* orthorhombic strontium magnesium fluoride (space group Cmc2₁, #36): HSE06 theoretical band gap 9.12 eV
* orthorhombic ZnGa₂TiO₆ (space group Imm2, #44): r²SCAN theoretical band gap 2.77 eV
* monoclinic Cu₃SnO₅ (space group P2₁/c, #14): r²SCAN+rVV10 theoretical band gap 0.69 eV
* triclinic YSc₄N₅ (space group P1̄, #2): r²SCAN theoretical band gap 0.39 eV
* ZrSn2O4 (space group I4/mmm): an optimally tuned hybrid with spin-orbit coupling theoretical band gap 1.75 eV
* cubic Sc₁₆PtGa₆Al₉ (space group Fm3̄m, #225): r²SCAN theoretical band gap 0.00 eV
* orthorhombic HfRu₂Te₆ (space group Pmn2₁, #31): r²SCAN+rVV10 theoretical band gap 0.00 eV
* orthorhombic Sr₂AuHgGeAs (space group Pmma, #51): r²SCAN+rVV10 theoretical band gap 0.00 eV
* Y3ScO6 (space group Pm): HSE06 theoretical band gap 5.39 eV
* orthorhombic MgGaNOF₆ (space group Ima2, #46): HSE06 theoretical band gap 4.66 eV
* orthorhombic K₄CuSb₃ (space group I2₁2₁2₁, #24): HSE06 theoretical band gap 0.78 eV
* triclinic ErNi₂ScO₅ (space group P1̄, #2): r²SCAN+U (remark: 4f levels left out) theoretical band gap 3.61 eV
* CaCo3O6 (space group Cmcm): r²SCAN theoretical band gap 0.00 eV
* tetragonal RuIrTeO₆ (space group P4₂nm, #102): r²SCAN+rVV10 theoretical band gap 0.00 eV
* monoclinic BiP₂O₆F (space group P2₁/c, #14): r²SCAN+rVV10 theoretical band gap 5.45 eV
* orthorhombic AgCuFeCrO₄ (space group Pmm2, #25): r²SCAN+U theoretical band gap 1.36 eV
* trigonal Na₄Mn₂Sc₃RhO₁₀ (space group P3̄m1, #164): HSE06 theoretical band gap 0.00 eV
* monoclinic Sc₅Sb₃Te₁₂ (space group P2/m, #10), without spin polarization: r²SCAN+rVV10 theoretical band gap 0.99 eV
* Ir2VO7 (space group P2/c): r²SCAN+rVV10 theoretical band gap 0.00 eV
* Cr5B2As (space group I4/mcm): r²SCAN theoretical band gap 0.00 eV
* triclinic LaYMo₂N₆ (space group P1, #1): r²SCAN theoretical band gap 2.47 eV
* Ta2WO7 (space group P-1): r²SCAN+rVV10 theoretical band gap 0.11 eV
* Li7SbS2 (space group Imm2): HSE06 theoretical band gap 1.65 eV
* monoclinic FePtSi₂ (space group P2₁/m, #11): r²SCAN theoretical band gap 0.00 eV